Calculated properties

1. Hf3WSe5Te3 [P3m1, #156]: HISS+SOC electronic density of states near the Fermi level (within about 0.4 eV) 0.182 states/eV per atom
2. Pd6In3Mg2Ga [Cmmm, #65]: SOGGA11 electronic density of states near the Fermi level (within about 0.4 eV) 0.401 states/eV per atom